{"formula": "AlN", "case": "Ni_i center, charge state +2, 2 unpaired electrons", "xc": "PBEsol (partly with r2SCAN force constants) + T-matrix", "remark": "not checked against measurements; the defect's scattering is probably a little low; a charged defect's resonance can depend on the cell's size; leaves out scattering by the defect's spin or reorientation", "lowest resonance frequency in phonon scattering from the phase shifts, including broad resonances [THz]": 5.0}
{"formula": "amorphous mixed oxide of indium, gallium and zinc in the atomic proportions 1:1:4", "case": "O atom (bonded to 1 In and 2 Ga; 3.22 Å from the defect) at interstitial H (charge -1; as a hydroxyl; nearest metals Ga at 2.4 Å, Ga at 2.6 Å, Ga at 2.6 Å, Zn at 2.7 Å and Zn at 2.8 Å)", "xc": "DFT-r2SCAN", "remark": "such values missed their lab check; a learned potential made the glass; it may ionize in a larger cell; metals trap two of the electrons, and in HSE06 such forms are almost never as stable as charge +1; includes a lasting rearrangement of the glass", "nuclear quadrupole coupling constant C_Q of ¹⁷O [MHz]": 4.74, "electric field gradient asymmetry parameter": 0.21}
{"formula": "(10-10) face of beta-Si3N4 carrying 4.5 NH2 and 4.5 NH groups per square nanometer", "case": "etch step (*N)SiF3 + H2O(g) → *NH + SiF3(OH)(g) (H2O breaking the last Si-N back bond; once the site has reacted with 2 HF; the site also has a dative bond to *NH2), lateral cell size: 1.32 nm²", "xc": "RPBE//r2SCAN+rVV10", "remark": "r2SCAN+rVV10 missed its lab check on barriers; a higher saddle may lie on the way; the by-product is still bonded", "reverse activation barrier with respect to the adsorbed final state [eV]": 1.58, "maximum energy increase from any state to any later state along the reaction path, counting desorption [eV]": 0.86}
{"formula": "HfO2 on (001) silicon", "case": "Si dangling bond (backed by two Si and one O) (charge -1; 0.1 Å into the Si from the interface; nearest its centre are Si at 0.0 Å, O at 1.7 Å and Si at 2.4 Å) in a stack", "xc": "PBEsol on HSE06 geometries", "remark": "atoms' shifts narrowly missed their lab check; one small model of the interface", "initial-state O 1s binding energy shift due to the defect, for a single atom 3.6 Å from the defect centre [eV]": -0.15, "initial-state Si 2p binding energy shift due to the defect, for a single atom 3.7 Å from the defect centre [eV]": -0.25, "initial-state Si 2p binding energy shift due to the defect, for a single atom 3.8 Å from the defect centre [eV]": -0.23, "initial-state O 1s binding energy shift due to the defect, for a single atom 3.8 Å from the defect centre [eV]": -0.12, "initial-state O 1s binding energy shift due to the defect, for a single atom 3.9 Å from the defect centre [eV]": -0.05, "initial-state Si 2p binding energy shift due to the defect, for a single atom 3.9 Å from the defect centre [eV]": -0.29}